the Mg-Cu-Ag compound Mg2CuAg3 (space group #166) was studied in DFT-LDA (remark: doubtful: the cell and its end members may not have kept one structure), where its ΔE_mix vs. Fd-3m MgCu2 and Fd-3m MgAg2 equals 13.45 meV atom⁻¹.